Relaxed structures from a DFT study of C on P's site next to Si on In's site in InP (F-43m)

They can include metastable forms and reference structures, such as a clean host or a free molecule. Learned potentials proposed many of the starting structures, and made any amorphous part.

A periodic cell (CIn127P127Si), relaxed in HSE06:
256
Lattice="-11.8044 11.8044 11.8044 11.8044 -11.8044 11.8044 11.8044 11.8044 -11.8044" pbc="T T T"
In 9.118 11.93 -9.119
In 11.775 8.915 -8.881
P 7.5 13.236 -7.5
P 7.38 7.383 -7.38
P 13.267 7.421 -7.419
P 10.315 10.385 -7.421
In 5.978 11.817 -5.978
In 5.902 5.906 -5.902
In 11.804 5.928 -5.923
In 8.856 8.888 -5.934
P 4.469 13.271 -4.469
P 7.365 4.422 -4.42
P 13.28 4.444 -4.439
P 4.422 7.371 -4.422
P 10.322 7.397 -4.445
P 7.382 10.336 -4.435
In 11.806 2.961 -2.959
In 8.85 5.911 -2.962
In 5.904 8.856 -2.959
In 11.804 8.853 -2.951
In 2.977 11.808 -2.977
In 8.858 11.81 -2.955
In 5.909 14.758 -2.967
In 5.887 2.944 -2.942
In 17.739 2.948 -2.916
In 2.944 5.895 -2.944
In 14.764 5.901 -2.948
In 2.948 17.717 -2.948
P 7.38 1.475 -1.475
P 13.278 1.48 -1.479
P 4.383 4.386 -1.462
P 10.327 4.434 -1.483
P 16.24 4.422 -1.468
P 1.473 7.378 -1.473
P 7.36 7.365 -1.476
P 13.284 7.375 -1.476
P 4.429 10.329 -1.479
P 10.324 10.326 -1.473
P 1.489 13.274 -1.489
P 7.376 13.283 -1.477
P 4.426 16.235 -1.482
P 1.461 19.194 -1.461
P 19.225 1.489 -1.419
P 1.261 1.348 -1.261
In 5.906 0.008 0.009
In 2.889 2.923 0.03
In 14.76 2.946 0.006
In 8.857 2.955 -0.001
In 0.002 5.893 -0.003
In 5.876 5.882 0.001
In 11.806 5.902 0
In 8.844 8.845 -0.002
In 2.951 8.854 0.001
In 0.004 11.805 -0.004
In 5.903 11.805 -0.002
In 2.953 14.754 -0.005
In -0.008 17.702 0.008
Si -0.198 0.197 0.197
P 1.261 -1.262 1.348
C -1.287 1.286 1.286
P 7.38 -1.476 1.475
P 13.278 -1.479 1.48
P 19.225 -1.419 1.489
P 4.418 1.475 1.475
P 10.332 1.48 1.48
P 16.242 1.476 1.476
P 1.418 4.383 1.49
P 7.376 4.427 1.477
P 13.282 4.428 1.479
P -1.477 7.368 1.476
P 4.406 7.359 1.482
P 10.328 7.377 1.476
P 1.478 10.331 1.48
P 7.37 10.322 1.477
P -1.48 13.276 1.48
P 4.427 13.28 1.477
P 1.476 16.228 1.475
P -1.475 19.19 1.475
In -0.126 2.685 2.686
In 5.887 -2.943 2.944
In 17.739 -2.917 2.948
In 2.889 0.029 2.923
In 14.76 0.006 2.946
In 17.761 2.938 2.938
In -2.938 5.848 2.938
In 2.916 5.87 2.948
In -0.006 8.849 2.946
In 11.809 8.852 2.949
In 8.85 11.803 2.948
In 2.943 17.721 2.944
In 11.806 -2.959 2.961
In 8.857 -0.001 2.955
In 5.898 2.951 2.951
In 11.804 2.964 2.964
In 8.853 5.906 2.957
In 14.771 5.895 2.953
In 5.893 8.842 2.954
In -2.964 11.805 2.964
In 2.959 11.803 2.961
In 0.001 14.752 2.955
In 5.899 14.762 2.952
In -2.951 17.71 2.951
P -1.433 4.305 4.304
P 7.366 -4.421 4.422
P 13.28 -4.439 4.444
P 4.383 -1.463 4.386
P 10.327 -1.483 4.434
P 16.24 -1.468 4.422
P 1.419 1.489 4.383
P 7.376 1.477 4.427
P 13.282 1.479 4.428
P 4.42 4.424 4.424
P 16.257 4.411 4.41
P -4.411 7.352 4.41
P 1.468 7.369 4.422
P 7.382 7.383 4.439
P 13.286 7.379 4.43
P -1.479 10.328 4.428
P 4.439 10.329 4.444
P 10.33 10.328 4.424
P 1.483 13.281 4.435
P 7.378 13.281 4.428
P -1.477 16.232 4.427
P 4.421 16.243 4.422
P 10.334 4.45 4.45
P -4.451 13.275 4.451
In -2.938 2.938 5.848
In -0.014 5.827 5.826
In 5.902 -5.902 5.906
In 11.804 -5.923 5.928
In 8.85 -2.962 5.911
In 2.944 -2.944 5.894
In 14.764 -2.948 5.901
In 0.003 -0.003 5.892
In 5.876 0.001 5.881
In 11.806 0 5.901
In 2.916 2.948 5.869
In 8.853 2.957 5.905
In 14.772 2.953 5.895
In -5.895 5.895 5.895
In 5.898 5.902 5.902
In 11.806 5.939 5.939
In -2.954 8.838 5.895
In 2.948 8.845 5.9
In 8.86 8.862 5.917
In -5.94 11.803 5.939
In -0.001 11.803 5.902
In 5.923 11.805 5.928
In -2.957 14.756 5.906
In 2.962 14.759 5.911
P -1.467 7.335 7.335
P 7.38 -7.38 7.384
P 13.267 -7.419 7.422
P 4.422 -4.422 7.371
P 10.322 -4.445 7.398
P 1.473 -1.474 7.378
P 7.361 -1.476 7.365
P 13.284 -1.475 7.375
P -1.476 1.476 7.367
P 4.406 1.482 7.359
P 10.328 1.476 7.377
P -4.411 4.411 7.351
P 1.468 4.422 7.369
P 7.382 4.439 7.383
P 13.286 4.43 7.379
P -7.376 7.376 7.376
P 4.433 7.382 7.382
P 10.346 7.443 7.443
P -4.431 10.323 7.379
P 1.476 10.325 7.375
P 7.419 10.341 7.421
P -7.444 13.263 7.444
P -1.476 13.281 7.377
P 4.446 13.286 7.398
In 8.843 -0.002 8.845
In -0.006 2.946 8.849
In 5.893 2.954 8.842
In -2.953 5.895 8.837
In 2.948 5.9 8.844
In -0.004 8.827 8.827
In 11.775 -8.881 8.916
In 8.857 -5.934 8.888
In 5.904 -2.959 8.856
In 11.804 -2.95 8.854
In 2.951 0.001 8.853
In 11.809 2.949 8.851
In 8.86 5.917 8.862
In -5.913 8.857 8.857
In 5.91 8.86 8.86
In 11.812 8.946 8.947
In -8.947 11.797 8.947
In -2.949 11.8 8.852
In 2.951 11.805 8.853
In 8.881 11.833 8.915
P 7.382 -4.435 10.336
P 4.429 -1.479 10.328
P 10.324 -1.473 10.326
P 1.478 1.48 10.331
P 7.37 1.477 10.321
P -1.479 4.428 10.327
P 4.439 4.444 10.328
P 10.33 4.424 10.328
P -4.431 7.379 10.323
P 1.475 7.375 10.325
P 7.418 7.421 10.342
P -7.39 10.343 10.344
P -1.47 10.316 10.316
P 4.427 10.33 10.33
P 10.315 -7.421 10.386
P 10.456 10.543 10.543
In 5.978 -5.978 11.818
In 2.977 -2.977 11.808
In 8.858 -2.955 11.81
In 0.004 -0.004 11.805
In 5.902 -0.002 11.805
In 8.849 2.947 11.803
In -2.964 2.964 11.805
In 2.959 2.961 11.802
In -5.939 5.939 11.803
In -0.001 5.902 11.802
In 5.922 5.928 11.805
In -8.947 8.946 11.797
In -2.949 8.852 11.8
In 2.951 8.853 11.805
In 8.881 8.915 11.834
In 0 11.8 11.8
In 5.912 11.801 11.801
In 9.119 -9.119 11.93
P 7.5 -7.5 13.236
P 4.469 -4.469 13.271
P 1.489 -1.489 13.274
P 7.376 -1.477 13.283
P -1.48 1.48 13.276
P 4.427 1.477 13.28
P 1.483 4.434 13.281
P 7.377 4.428 13.281
P -4.451 4.451 13.275
P -7.443 7.443 13.263
P -1.476 7.377 13.281
P 4.445 7.397 13.286
In 5.909 -2.967 14.758
In 2.953 -0.005 14.753
In 0.001 2.955 14.752
In 5.898 2.952 14.762
In -2.957 5.906 14.756
In 2.962 5.911 14.759
P 4.425 -1.482 16.235
P 1.476 1.475 16.229
P -1.477 4.427 16.232
P 4.421 4.422 16.243
In 2.948 -2.948 17.717
In -0.008 0.008 17.703
In 2.942 2.944 17.722
In -2.951 2.951 17.71
P 1.461 -1.461 19.194
P -1.475 1.475 19.191

A periodic cell (CIn127P127Si), relaxed in DD-r2SCAN (10.3% exact exchange):
256
Lattice="-11.784 11.784 11.784 11.784 -11.784 11.784 11.784 11.784 -11.784" pbc="T T T"
In 9.101 11.911 -9.101
In 11.755 8.899 -8.865
P 7.486 13.215 -7.486
P 7.367 7.371 -7.367
P 13.244 7.408 -7.406
P 10.296 10.368 -7.408
In 5.967 11.797 -5.967
In 5.892 5.896 -5.892
In 11.783 5.918 -5.912
In 8.841 8.873 -5.924
P 4.461 13.249 -4.462
P 7.353 4.415 -4.413
P 13.257 4.436 -4.431
P 4.414 7.359 -4.414
P 10.304 7.385 -4.438
P 7.369 10.319 -4.427
In 11.785 2.956 -2.954
In 8.834 5.901 -2.957
In 5.893 8.841 -2.954
In 2.972 11.788 -2.972
In 5.898 14.732 -2.961
In 5.877 2.939 -2.937
In 17.708 2.943 -2.91
In 2.939 5.885 -2.939
In 14.738 5.89 -2.943
In 11.783 8.838 -2.945
In 8.842 11.79 -2.95
In 2.941 17.687 -2.942
P 7.367 1.472 -1.473
P 13.254 1.478 -1.476
P 4.375 4.378 -1.46
P 10.309 4.427 -1.48
P 16.211 4.414 -1.465
P 1.47 7.365 -1.471
P 7.347 7.352 -1.473
P 13.26 7.363 -1.473
P 4.421 10.311 -1.476
P 10.306 10.308 -1.47
P 1.486 13.251 -1.486
P 7.362 13.261 -1.474
P 4.417 16.207 -1.479
P 1.458 19.161 -1.458
P 19.191 1.487 -1.416
P 1.259 1.346 -1.259
In 5.896 0.008 0.009
In 2.884 2.918 0.029
In 8.841 2.95 -0.001
In 14.733 2.941 0.006
In 0.002 5.883 -0.002
In 5.865 5.871 0.001
In 11.785 5.892 0.001
In 2.945 8.839 0.001
In 8.827 8.83 -0.002
In 0.003 11.785 -0.004
In 5.892 11.784 -0.001
In 2.947 14.728 -0.004
In -0.009 17.672 0.009
Si -0.198 0.197 0.198
P 1.259 -1.26 1.346
C -1.283 1.283 1.283
P 7.367 -1.473 1.473
P 13.254 -1.476 1.478
P 19.191 -1.416 1.487
P 4.41 1.472 1.473
P 10.314 1.477 1.478
P 16.212 1.474 1.474
P 1.416 4.376 1.487
P 7.363 4.419 1.475
P 13.258 4.421 1.477
P 4.398 7.346 1.48
P -1.475 7.355 1.474
P 10.309 7.364 1.473
P 1.475 10.313 1.478
P 7.356 10.304 1.475
P -1.478 13.253 1.478
P 4.419 13.257 1.475
P 1.473 16.2 1.473
P -1.473 19.158 1.473
In -0.127 2.683 2.683
In 5.877 -2.938 2.939
In 17.708 -2.911 2.943
In 2.884 0.028 2.919
In 8.841 -0.001 2.95
In 14.733 0.006 2.942
In 5.888 2.946 2.946
In 17.728 2.934 2.934
In -2.934 5.839 2.934
In 2.91 5.86 2.943
In 14.745 5.885 2.949
In -0.007 8.834 2.942
In 5.882 8.827 2.95
In 11.788 8.836 2.944
In 8.834 11.783 2.942
In 0.001 14.726 2.95
In 5.888 14.736 2.947
In -2.946 17.679 2.946
In 2.937 17.69 2.939
In 11.785 -2.954 2.956
In 11.783 2.959 2.96
In 8.837 5.895 2.952
In -2.96 11.785 2.96
In 2.954 11.782 2.956
P -1.431 4.298 4.298
P 7.353 -4.414 4.415
P 13.257 -4.432 4.437
P 4.375 -1.46 4.378
P 10.309 -1.48 4.427
P 16.211 -1.465 4.415
P 1.416 1.487 4.376
P 7.363 1.474 4.419
P 13.258 1.477 4.421
P 4.412 4.417 4.417
P 10.315 4.443 4.444
P 16.228 4.403 4.404
P -4.404 7.34 4.404
P 1.465 7.357 4.415
P 7.369 7.37 4.431
P 13.262 7.366 4.423
P -1.477 10.31 4.421
P 4.431 10.311 4.437
P 10.311 10.311 4.417
P -4.444 13.252 4.444
P 1.48 13.258 4.427
P 7.364 13.258 4.42
P -1.475 16.204 4.42
P 4.413 16.215 4.415
In -2.934 2.934 5.84
In -0.014 5.816 5.817
In 5.892 -5.892 5.896
In 11.783 -5.913 5.918
In 8.834 -2.957 5.902
In 2.939 -2.939 5.885
In 14.738 -2.943 5.891
In 0.002 -0.003 5.883
In 5.865 0.001 5.872
In 11.785 0 5.892
In 2.91 2.943 5.86
In 14.745 2.948 5.886
In 8.837 2.952 5.896
In -5.886 5.886 5.886
In 5.888 5.892 5.892
In 11.785 5.93 5.93
In -2.949 8.823 5.886
In 2.942 8.83 5.891
In 8.844 8.846 5.907
In -5.93 11.783 5.93
In -0.001 11.782 5.892
In 5.912 11.785 5.918
In -2.953 14.731 5.896
In 2.957 14.733 5.902
P 4.398 1.479 7.346
P -4.404 4.403 7.34
P -1.465 7.322 7.322
P 7.367 -7.367 7.371
P 13.244 -7.406 7.409
P 4.414 -4.415 7.359
P 10.304 -4.438 7.386
P 1.47 -1.471 7.366
P 7.347 -1.473 7.353
P 13.26 -1.473 7.363
P -1.475 1.474 7.356
P 10.309 1.473 7.365
P 1.465 4.414 7.357
P 7.369 4.431 7.371
P 13.262 4.423 7.367
P -7.365 7.364 7.364
P 4.425 7.369 7.37
P 10.327 7.431 7.431
P -4.424 10.305 7.367
P 1.472 10.307 7.363
P 7.405 10.323 7.409
P -7.431 13.24 7.431
P -1.474 13.258 7.365
P 4.437 13.263 7.386
In 5.893 -2.954 8.841
In 11.783 -2.945 8.839
In 2.945 0.001 8.839
In 8.827 -0.002 8.83
In -0.007 2.941 8.835
In 5.882 2.949 8.827
In 11.788 2.944 8.837
In -2.949 5.885 8.823
In 2.942 5.89 8.83
In 8.844 5.906 8.847
In -5.904 8.842 8.842
In -0.005 8.811 8.812
In 5.899 8.845 8.845
In -2.944 11.779 8.837
In 2.945 11.785 8.838
In 11.755 -8.866 8.9
In 8.841 -5.925 8.874
In 11.789 8.931 8.932
In -8.932 11.778 8.932
In 8.865 11.812 8.9
P 7.369 -4.427 10.319
P 4.42 -1.477 10.311
P 10.306 -1.471 10.308
P 1.475 1.478 10.314
P 7.356 1.474 10.304
P -1.477 4.421 10.31
P 4.431 4.436 10.311
P 10.311 4.416 10.311
P -4.424 7.366 10.305
P 1.472 7.363 10.308
P 7.405 7.408 10.324
P -7.378 10.326 10.326
P -1.468 10.298 10.298
P 4.418 10.313 10.313
P 10.296 -7.408 10.368
P 10.437 10.524 10.525
In 5.967 -5.968 11.798
In 2.972 -2.973 11.788
In 8.842 -2.95 11.79
In 0.003 -0.004 11.785
In 5.892 -0.002 11.785
In 8.834 2.942 11.783
In -2.96 2.959 11.785
In 2.953 2.956 11.782
In -5.93 5.93 11.783
In -0.001 5.892 11.783
In 5.912 5.918 11.785
In -2.944 8.836 11.78
In 2.945 8.838 11.785
In -8.932 8.931 11.778
In 8.865 8.899 11.813
In -0.001 11.78 11.78
In 5.9 11.781 11.782
In 9.101 -9.101 11.911
P 7.486 -7.486 13.215
P 4.461 -4.462 13.249
P -7.431 7.431 13.241
P 1.486 -1.486 13.251
P 7.362 -1.474 13.261
P -1.478 1.477 13.253
P 4.419 1.474 13.257
P -4.444 4.443 13.253
P 1.48 4.427 13.259
P 7.364 4.42 13.259
P -1.474 7.364 13.259
P 4.437 7.385 13.264
In 5.898 -2.961 14.733
In 2.947 -0.005 14.728
In 0.001 2.95 14.726
In 5.888 2.947 14.736
In -2.953 5.895 14.731
In 2.957 5.901 14.734
P 4.417 -1.479 16.207
P 1.473 1.472 16.201
P -1.475 4.419 16.205
P 4.413 4.415 16.215
In 2.941 -2.942 17.687
In -0.009 0.008 17.672
In -2.946 2.946 17.68
In 2.937 2.939 17.691
P 1.458 -1.458 19.161
P -1.473 1.472 19.158

A periodic cell (CIn127P127Si), relaxed in r2SCAN:
256
Lattice="-11.8135 11.8135 11.8135 11.8135 -11.8135 11.8135 11.8135 11.8135 -11.8135" pbc="T T T"
In 9.124 11.94 -9.124
In 11.784 8.922 -8.888
P 7.505 13.247 -7.505
P 7.385 7.389 -7.385
P 13.277 7.427 -7.424
P 10.322 10.394 -7.426
In 5.982 11.827 -5.983
In 5.906 5.91 -5.907
In 11.812 5.933 -5.927
In 8.863 8.896 -5.939
P 4.473 13.282 -4.473
P 7.371 4.426 -4.424
P 13.29 4.448 -4.442
P 4.425 7.377 -4.425
P 10.33 7.404 -4.449
P 7.387 10.344 -4.438
In 11.815 2.963 -2.961
In 8.856 5.916 -2.964
In 14.775 5.905 -2.95
In 5.908 8.863 -2.961
In 11.812 8.86 -2.952
In 2.98 11.818 -2.98
In 8.864 11.82 -2.957
In 5.913 14.769 -2.969
In 5.891 2.946 -2.945
In 17.752 2.95 -2.918
In 2.946 5.899 -2.946
In 2.949 17.731 -2.949
P 7.386 1.476 -1.477
P 13.287 1.482 -1.479
P 4.386 4.389 -1.464
P 10.335 4.438 -1.484
P 16.251 4.426 -1.469
P 1.474 7.384 -1.474
P 7.365 7.371 -1.477
P 13.293 7.381 -1.476
P 4.432 10.337 -1.48
P 10.331 10.334 -1.474
P 1.49 13.284 -1.49
P 7.381 13.294 -1.478
P 4.428 16.247 -1.482
P 1.461 19.209 -1.462
P 19.239 1.491 -1.419
P 1.261 1.349 -1.261
In 5.91 0.008 0.009
In 2.891 2.925 0.029
In 14.77 2.948 0.006
In 8.864 2.957 -0.001
In 0.002 5.898 -0.002
In 5.88 5.886 0.001
In 11.815 5.906 0.001
In 2.953 8.861 0.001
In 8.849 8.852 -0.002
In 0.003 11.814 -0.004
In 5.907 11.814 -0.001
In 2.954 14.765 -0.004
In -0.009 17.716 0.009
Si -0.198 0.197 0.198
P 1.261 -1.262 1.349
C -1.285 1.284 1.285
P 7.386 -1.477 1.476
P 13.287 -1.48 1.482
P 19.239 -1.42 1.491
P 4.421 1.476 1.476
P 10.34 1.481 1.482
P 16.253 1.478 1.478
P 1.419 4.387 1.491
P 7.382 4.43 1.478
P 13.291 4.432 1.481
P -1.478 7.374 1.478
P 4.409 7.364 1.483
P 10.335 7.383 1.477
P 1.479 10.339 1.482
P 7.375 10.329 1.478
P -1.482 13.286 1.482
P 4.43 13.29 1.478
P 1.476 16.241 1.476
P -1.477 19.205 1.476
In -0.127 2.689 2.689
In 5.892 -2.945 2.947
In 2.891 0.029 2.926
In 14.77 0.006 2.949
In 17.773 2.941 2.941
In -2.942 5.854 2.941
In -0.007 8.856 2.949
In 8.856 11.812 2.95
In 2.944 17.735 2.947
In 11.815 -2.962 2.964
In 17.752 -2.918 2.951
In 8.864 -0.001 2.957
In 5.903 2.953 2.953
In 11.812 2.967 2.967
In 2.917 5.874 2.95
In 8.859 5.91 2.96
In 14.782 5.9 2.956
In 5.897 8.849 2.957
In 11.817 8.859 2.951
In -2.968 11.814 2.967
In 2.961 11.812 2.964
In 0.001 14.763 2.957
In 5.903 14.773 2.954
In -2.954 17.724 2.954
P -1.435 4.308 4.308
P 7.371 -4.425 4.426
P 13.29 -4.443 4.448
P 4.386 -1.464 4.389
P 10.335 -1.484 4.439
P 16.251 -1.469 4.426
P 1.419 1.491 4.388
P 7.382 1.478 4.431
P 13.291 1.48 4.432
P 4.423 4.428 4.428
P 16.269 4.414 4.415
P -4.415 7.358 4.415
P 1.468 7.375 4.426
P 7.387 7.389 4.442
P 13.296 7.385 4.434
P -1.481 10.335 4.432
P 4.442 10.337 4.448
P 10.337 10.337 4.428
P 1.483 13.292 4.439
P 7.383 13.291 4.431
P -1.479 16.245 4.431
P 4.424 16.255 4.426
P 10.341 4.455 4.455
P -4.456 13.285 4.455
In -0.014 5.831 5.831
In 5.906 -5.907 5.911
In 11.812 -5.928 5.933
In 8.856 -2.965 5.916
In 14.775 -2.95 5.906
In 2.946 -2.947 5.9
In 0.002 -0.003 5.898
In 5.88 0.001 5.886
In 11.815 0 5.907
In -2.942 2.941 5.854
In 2.917 2.95 5.875
In 8.859 2.959 5.911
In 14.782 2.956 5.9
In -5.901 5.9 5.9
In 5.902 5.906 5.907
In 11.814 5.945 5.945
In -2.957 8.845 5.9
In 2.95 8.852 5.906
In 8.867 8.868 5.922
In -5.945 11.812 5.945
In -0.001 11.812 5.907
In 5.927 11.814 5.933
In -2.96 14.767 5.911
In 2.964 14.77 5.916
P -1.469 7.34 7.34
P 7.385 -7.386 7.39
P 13.277 -7.425 7.427
P 4.425 -4.426 7.377
P 10.33 -4.449 7.404
P 1.474 -1.475 7.384
P 7.365 -1.477 7.371
P 13.293 -1.477 7.382
P -1.478 1.478 7.374
P 4.409 1.483 7.365
P 10.335 1.477 7.383
P -4.415 4.414 7.358
P 1.468 4.426 7.376
P 7.387 4.442 7.389
P 13.296 4.434 7.385
P -7.383 7.382 7.383
P 4.436 7.388 7.388
P 10.353 7.45 7.45
P -4.435 10.331 7.385
P 1.476 10.333 7.382
P 7.424 10.349 7.427
P -7.45 13.273 7.45
P -1.477 13.292 7.383
P 4.448 13.297 7.404
In 5.897 2.957 8.849
In -2.956 5.9 8.845
In -0.005 8.833 8.834
In 11.784 -8.888 8.923
In 8.863 -5.939 8.896
In 5.907 -2.962 8.863
In 11.812 -2.953 8.861
In 2.952 0.001 8.861
In 8.849 -0.002 8.852
In -0.007 2.949 8.857
In 11.817 2.951 8.859
In 2.95 5.905 8.852
In 8.867 5.921 8.869
In -5.918 8.864 8.864
In 5.914 8.867 8.867
In -2.952 11.809 8.859
In 2.952 11.814 8.861
In 8.887 11.842 8.923
In 11.819 8.954 8.955
In -8.955 11.807 8.955
P 7.387 -4.438 10.345
P 4.432 -1.48 10.337
P 10.331 -1.474 10.334
P 1.479 1.482 10.34
P 7.375 1.478 10.33
P -1.481 4.432 10.336
P 4.442 4.448 10.337
P 10.337 4.427 10.337
P -4.435 7.385 10.331
P 1.476 7.381 10.333
P 7.424 7.427 10.35
P -1.471 10.323 10.324
P 4.429 10.339 10.339
P 10.322 -7.426 10.394
P -7.396 10.351 10.352
P 10.464 10.552 10.552
In 5.982 -5.983 11.827
In 2.98 -2.98 11.818
In 8.864 -2.957 11.82
In 0.003 -0.004 11.814
In 5.906 -0.002 11.814
In 8.856 2.949 11.813
In -2.968 2.967 11.814
In 2.961 2.964 11.812
In -5.945 5.945 11.812
In -0.001 5.906 11.812
In 5.927 5.933 11.814
In -2.952 8.859 11.809
In 2.952 8.86 11.815
In 8.887 8.922 11.842
In -8.955 8.954 11.808
In -0.001 11.81 11.81
In 5.915 11.811 11.811
In 9.124 -9.125 11.94
P 7.505 -7.506 13.248
P 4.473 -4.473 13.282
P 1.49 -1.49 13.284
P 7.381 -1.478 13.294
P -1.482 1.481 13.287
P 4.43 1.478 13.29
P 1.483 4.438 13.292
P 7.382 4.431 13.292
P -4.455 4.455 13.286
P -7.45 7.45 13.274
P -1.477 7.383 13.292
P 4.448 7.404 13.297
In 5.913 -2.969 14.77
In 2.954 -0.005 14.765
In 0.001 2.957 14.763
In 5.902 2.954 14.773
In -2.96 5.91 14.768
In 2.964 5.916 14.771
P 4.428 -1.483 16.248
P 1.476 1.476 16.241
P -1.479 4.43 16.245
P 4.424 4.426 16.256
In 2.949 -2.95 17.731
In -0.009 0.008 17.716
In 2.944 2.946 17.735
In -2.954 2.953 17.724
P 1.461 -1.462 19.209
P -1.477 1.476 19.206
